Simulation summary

We ran r2SCAN+D3(BJ) on an yttrium-on-niobium substitution in 2H-niobium disulfide (1 out of 8) and found that its substitutional energy is -0.24 eV.